Calculated properties

GGA-PBEsol predicts that a two-dimensional (2D) nanosheet of GaSe (ε_biax = -2% in plane) has an average nearest-neighbor distance of 2.433 Å, a thickness between the outermost atoms of 4.852 Å, a minimum first-shell coordination distance d_min of Ga of 2.428 Å and a distance from gallium to the furthest atom in its first coordination sphere of 2.438 Å. GGA-PBE gives YBi2FeO6 (No. 146) (in the LaBi2FeO6 lattice) an average nearest-neighbor distance of 2.131 Å and an Y-site bond length averaged over the 6 nearest neighbours of 2.304 Å. GGA-PBEsol predicts that TiMoC2 (No. 123) (in the TiZrC2 lattice) has an average nearest-neighbor distance of 2.246 Å and a Mo-site bond length averaged over the 6 nearest neighbours of 2.253 Å. GGA-PBEsol gives a two-dimensional (2D) nanosheet of SbAsSe2Te an average nearest-neighbor distance of 2.797 Å, a thickness between the outermost atoms of 6.717 Å, a unit cell dimension a of 3.951 Å and an As-site bond length averaged over the 6 nearest neighbours of 2.736 Å. r²SCAN predicts that TiWC (No. 156) ((10-10)-plane biaxial strain: +2%, cell clamped out of plane) has an average nearest-neighbor distance of 2.128 Å, a minimum first-shell coordination distance d_min of Ti of 2.122 Å and a distance from titanium to the furthest atom in its first coordination sphere of 2.146 Å. GGA-PBE predicts that Ba2BiPbN6 (No. 12) (in the Ba2BiPbO6 lattice) has an average nearest-neighbor distance of 2.338 Å and a N-site bond length averaged over the 2 nearest neighbours of 2.187 Å. GGA-PBEsol predicts that CsCl-type RuSi (Pm-3m) (-4.5% uniaxial strain along [001], other dimensions held) has an average nearest-neighbor distance of 2.487 Å, a minimum first-shell coordination distance d_min of Si of 2.487 Å and a distance from silicon to the furthest atom in its first coordination sphere of 2.487 Å. GGA-PBEsol gives Ga3AlAs4 (Pmm2) (on the lattice of Ga3AlP4) an average nearest-neighbor distance of 2.357 Å and an As-site bond length averaged over the 4 nearest neighbours of 2.358 Å. GGA-PBE predicts that TiAgGa2 (Fm-3m) (on the lattice of TiAgAl2) has an average nearest-neighbor distance of 2.776 Å and a Ga-site bond length averaged over the 8 nearest neighbours of 2.776 Å. GGA-PBEsol gives β-Ge3N4 (+3.6% strain along the [1-100] axis, no transverse cell relaxation) an average nearest-neighbor distance of 1.854 Å, a minimum first-shell coordination distance d_min of Ge of 1.850 Å and a distance from germanium to the furthest atom in its first coordination sphere of 1.882 Å. GGA-PBEsol gives TaNb7C8 (No. 42) (in the TaNb7N8 lattice) an average nearest-neighbor distance of 2.214 Å and a C-site bond length averaged over the 6 nearest neighbours of 2.216 Å. GGA-PBEsol gives HgCd2SeTe2 (No. 156) (in the HgZn2SeTe2 lattice) an average nearest-neighbor distance of 2.611 Å and a Cd-site bond length averaged over the 4 nearest neighbours of 2.617 Å. DFT-LDA predicts that In2TeS (No. 69) ([100], [010] shear strain component = +3.6%) has an average nearest-neighbor distance of 2.767 Å, a minimum first-shell coordination distance d_min of Te of 2.792 Å and a distance from tellurium to the furthest atom in its first coordination sphere of 2.793 Å. GGA-PBE gives ScCu2AlO4 (P-3m1) (on the lattice of ScCu2GaO4) an average nearest-neighbor distance of 1.926 Å and an Al-site bond length averaged over the 6 nearest neighbours of 2.031 Å. GGA-PBE gives a two-dimensional (2D) nanosheet of HfVSiGeTe8 an average nearest-neighbor distance of 2.693 Å, a thickness between the outermost atoms of 7.208 Å, a unit cell dimension a of 3.961 Å, a unit-cell edge length b of 10.84 Å and a V-site bond length averaged over the 8 nearest neighbours of 2.841 Å. GGA-PBEsol gives W3MoSi8 (C2/m) (+3% biaxial strain in the (010) plane, other dimensions held) an average nearest-neighbor distance of 2.621 Å, a minimum first-shell coordination distance d_min of Si of 2.619 Å and a distance from silicon to the furthest atom in its first coordination sphere of 2.712 Å. GGA-PBEsol predicts that HfZrSi2O8 (No. 119) ((001)-plane biaxial strain: +4.5%, cell clamped out of plane) has an average nearest-neighbor distance of 1.762 Å, a minimum first-shell coordination distance d_min of Zr of 2.247 Å and a distance from zirconium to the furthest atom in its first coordination sphere of 2.257 Å. GGA-PBE predicts that NiCoSi2 (P4/mmm) (on the lattice of IrCoSi2) has an average nearest-neighbor distance of 2.492 Å and a Ni-site bond length averaged over the 14 nearest neighbours of 2.682 Å. GGA-PBE predicts that a sheet of Sb2Se3 (on the lattice of Sb2S3) has an average nearest-neighbor distance of 2.667 Å, a thickness between the outermost atoms of 5.704 Å and a mean distance between the Se site and its first-shell neighbors of 2.717 Å. GGA-PBEsol predicts that Li3Bi (No. 194) (+2.4% strain along the [11-20] axis, no transverse cell relaxation) has an average nearest-neighbor distance of 2.747 Å, a minimum first-shell coordination distance d_min of Li of 2.743 Å and a distance from lithium to the furthest atom in its first coordination sphere of 3.149 Å. GGA-PBE predicts that WMoCSi (No. 25) ((100)-plane biaxial strain: +1%, cell clamped out of plane) has an average nearest-neighbor distance of 2.301 Å, a minimum first-shell coordination distance d_min of Mo of 2.217 Å and a distance from molybdenum to the furthest atom in its first coordination sphere of 2.517 Å. GGA-PBEsol predicts that a two-dimensional (2D) nanosheet of GeSb2Te4 has an average nearest-neighbor distance of 2.959 Å, a thickness between the outermost atoms of 10.73 Å, a unit cell dimension a of 4.210 Å and a Sb-site bond length averaged over the 6 nearest neighbours of 3.055 Å. GGA-PBE gives Co4Hf4Ge7 (No. 139) ((001)-plane biaxial strain: +1%, cell clamped out of plane) an average nearest-neighbor distance of 2.553 Å, a minimum first-shell coordination distance d_min of Ge of 2.450 Å and a distance from germanium to the furthest atom in its first coordination sphere of 3.153 Å. GGA-PBE gives a two-dimensional (2D) nanosheet of TaSe2 an average nearest-neighbor distance of 2.611 Å, a thickness between the outermost atoms of 3.305 Å, a unit cell dimension a of 3.502 Å and a Ta-site bond length averaged over the 6 nearest neighbours of 2.611 Å.